CdZn₂CuSc₃Si₂ in Amm2 | vdW-DF-cx | mean density of states in a window of roughly ±0.4 eV centred on EF: 0.337 states/eV per atom
BiAgLi₂Cl₆ in R3, neutral chlorine vacancy (V_Cl) (site 1 of 2), cell size N_atoms = 30 | vdW-DF-cx | total magnetic moment per cell: 1 Bohr magnetons | maximum atom-resolved spin moment: 0.722 Bohr magnetons
Cu₂Ni₃Co₂(1 0 0) surface in I4mm, 6.1 Å slab | r²SCAN | magnetic moment per atom: 0.88 μ_B/atom
Mg₂SrP₂(11-20) surface in P-3m1, 10.7 Å slab | HSE06 | mean nearest-neighbor separation: 2.651 Å | z_max − z_min of the slab's atomic positions: 8.609 Å | minimum nearest-neighbour distance: 2.519 Å
In4N3P in Pm, neutral P interstitial, 32-atom cell | r²SCAN | maximum host-atom displacement Δr_max: 1.424 Å
Pt₂Hf₂S₃Se₅, tellurium at the sulfur position (Te_S) (site 1 of 3) in a sheet, substituted fraction x = 1/9 | HSE06 | VBM depth below vacuum: 6.11 eV
C₁₆N₈H₄₈Br₃Cl in P1 | GGA-PBEsol | polycrystalline shear modulus in the Voigt-Reuss-Hill approximation: 5.01 GPa | Young's modulus (Voigt–Reuss–Hill average): 12.82 GPa | maximum zone-centre phonon frequency ω_max of the modelled cell: 3222 1/cm | E_mix (ref. C₄N₂H₁₂Br and C₄N₂H₁₂Cl, both P21/c): 0.180 meV/atom | Poisson's ratio from the Hill-averaged bulk and shear moduli: 0.279 | longitudinal wave speed cL in a polycrystal: 3.269 km s⁻¹
Ni₃Pd₂Co₂(1 1 0) surface in Imm2, 10.4 Å slab | SOGGA (remark: doubtful: it includes the strain energy of another functional's geometry) | γ_surf: 2.16 J m⁻²